First-principles data

gas-phase reaction ZnMeEt → ZnEt + Me by a collision-limit estimate on CCSD(T)//PBE0-D3(BJ) (remark: not checked against measurements) => upper limit of log10 k∞ (k∞ in s⁻¹) at 200 °C -16.8, upper limit of log10 k∞ (k∞ in s⁻¹) at 300 °C -10.7, upper limit of log10 k∞ (k∞ in s⁻¹) at 400 °C -6.5
gas-phase reaction NH2I → NH2 + I by a collision-limit estimate on CCSD(T)//PBE0-D3(BJ) (remark: not checked against measurements) => upper limit of log10 k∞ (k∞ in s⁻¹) at 200 °C -3.6, upper limit of log10 k∞ (k∞ in s⁻¹) at 300 °C -0.2, upper limit of log10 k∞ (k∞ in s⁻¹) at 400 °C 2.2
gas-phase reaction SiF3(NMe2) → SiF3 + NMe2 by a collision-limit estimate on ωB97M(2)//PBE0-D3(BJ) (remark: not checked against measurements) => upper limit of log10 k∞ (k∞ in s⁻¹) at 200 °C -29.7, upper limit of log10 k∞ (k∞ in s⁻¹) at 300 °C -21.2, upper limit of log10 k∞ (k∞ in s⁻¹) at 400 °C -15.2
the gas-phase reaction Ta(NtBu)Cl3 → Ta(NtBu)Cl2 + Cl by a collision-limit estimate on ωB97M-V//PBE0-D3(BJ) (remark: not checked against measurements) => upper limit of log10 k∞ (k∞ in s⁻¹) at 200 °C -33.9, upper limit of log10 k∞ (k∞ in s⁻¹) at 300 °C -24.8, upper limit of log10 k∞ (k∞ in s⁻¹) at 400 °C -18.4
gas-phase reaction CH3Cl → CH3 + Cl by a collision-limit estimate on r²SCAN-D4//PBE0-D3(BJ) (remark: not checked against measurements) => upper limit of log10 k∞ (k∞ in s⁻¹) at 200 °C -20.2, upper limit of log10 k∞ (k∞ in s⁻¹) at 300 °C -13.7, upper limit of log10 k∞ (k∞ in s⁻¹) at 400 °C -9.2
gas-phase reaction GeCl(OH)3 → GeCl(OH)2 + OH by a collision-limit estimate on PBE0-D3(BJ) (remark: not checked against measurements) => upper limit of log10 k∞ (k∞ in s⁻¹) at 200 °C -26.9, upper limit of log10 k∞ (k∞ in s⁻¹) at 300 °C -19.0, upper limit of log10 k∞ (k∞ in s⁻¹) at 400 °C -13.5
gas-phase reaction MoI5 → MoI4 + I by a collision-limit estimate on ωB97M-V//PBE0-D3(BJ) (remark: not checked against measurements; unsure, as CCSD(T) disagrees; at the collision or kT/h limit) => upper limit of log10 k∞ (k∞ in s⁻¹) at 300 °C 13.1, upper limit of log10 k∞ (k∞ in s⁻¹) at 400 °C 13.1
the gas-phase reaction Zn(NEt2)2 → Zn(NEt2) + NEt2 by a collision-limit estimate on r²SCAN-D4//PBE0-D3(BJ) (remark: not checked against measurements) => upper limit of log10 k∞ (k∞ in s⁻¹) at 200 °C -10.6, upper limit of log10 k∞ (k∞ in s⁻¹) at 300 °C -5.1, upper limit of log10 k∞ (k∞ in s⁻¹) at 400 °C -1.3
gas-phase reaction Mg(SiH3)Cl → MgCl + SiH3 by a collision-limit estimate on r²SCAN-D4//PBE0-D3(BJ) (remark: not checked against measurements) => upper limit of log10 k∞ (k∞ in s⁻¹) at 200 °C -7.7, upper limit of log10 k∞ (k∞ in s⁻¹) at 300 °C -3.3, upper limit of log10 k∞ (k∞ in s⁻¹) at 400 °C -0.3
the gas-phase reaction Co(MeCp)(cod) → Co(cod) + MeCp, cod: 1,5-cyclooctadiene by a collision-limit estimate on ωB97M-V//PBE0-D3(BJ) (remark: not checked against measurements; unsure, as CCSD(T) disagrees; spin-contaminated) => upper limit of log10 k∞ (k∞ in s⁻¹) at 200 °C -20.1, upper limit of log10 k∞ (k∞ in s⁻¹) at 300 °C -12.9, upper limit of log10 k∞ (k∞ in s⁻¹) at 400 °C -7.8
gas-phase reaction [BiF3]2 → 2 BiF3 by a collision-limit estimate on r²SCAN-D4//PBE0-D3(BJ) (remark: not checked against measurements) => upper limit of log10 k∞ (k∞ in s⁻¹) at 200 °C 9.0, upper limit of log10 k∞ (k∞ in s⁻¹) at 300 °C 10.5, upper limit of log10 k∞ (k∞ in s⁻¹) at 400 °C 11.6
the gas-phase reaction OsCp2 → OsCp + Cp by a collision-limit estimate on r²SCAN-D4//PBE0-D3(BJ) (remark: not checked against measurements) => upper limit of log10 k∞ (k∞ in s⁻¹) at 200 °C -46.7, upper limit of log10 k∞ (k∞ in s⁻¹) at 300 °C -34.7, upper limit of log10 k∞ (k∞ in s⁻¹) at 400 °C -26.3
gas-phase reaction LaCp2(SH) → LaCp2 + SH by a collision-limit estimate on PBE0-D3(BJ) (remark: not checked against measurements) => upper limit of log10 k∞ (k∞ in s⁻¹) at 200 °C -26.5, upper limit of log10 k∞ (k∞ in s⁻¹) at 300 °C -19.0, upper limit of log10 k∞ (k∞ in s⁻¹) at 400 °C -13.7
the gas-phase reaction In(SiH3)Cl2 → In(SiH3)Cl + Cl by a collision-limit estimate on PBE0-D3(BJ) (remark: not checked against measurements) => upper limit of log10 k∞ (k∞ in s⁻¹) at 200 °C -23.9, upper limit of log10 k∞ (k∞ in s⁻¹) at 300 °C -16.6, upper limit of log10 k∞ (k∞ in s⁻¹) at 400 °C -11.5
the gas-phase reaction SnF3Cl → SnF2Cl + F by a collision-limit estimate on PBE0-D3(BJ) (remark: not checked against measurements) => upper limit of log10 k∞ (k∞ in s⁻¹) at 200 °C -30.0, upper limit of log10 k∞ (k∞ in s⁻¹) at 300 °C -21.7, upper limit of log10 k∞ (k∞ in s⁻¹) at 400 °C -15.8
the gas-phase reaction Ga(C5Me5) → Ga + C5Me5 by a collision-limit estimate on ωB97M-V//PBE0-D3(BJ) (remark: not checked against measurements) => upper limit of log10 k∞ (k∞ in s⁻¹) at 200 °C -17.4, upper limit of log10 k∞ (k∞ in s⁻¹) at 300 °C -11.3, upper limit of log10 k∞ (k∞ in s⁻¹) at 400 °C -6.9